Simulation summary

- monoclinic Al₇BN₈ (Cm), substitutional Ni impurity at the Al site (NiAl), chemically ordered alloy, 4b site, 4 N neighbors, mean bond length 1.90 Å: r2SCAN meta-GGA Q_Bader(Ni), q = +3 1.10 e, Q_Bader(Ni), q = 0 1.15 e, Q_Bader(Ni), q = -1 0.98 e, Q_Bader(Ni), q = -2 0.52 e, Q_Bader(Ni), q = -3 -0.17 e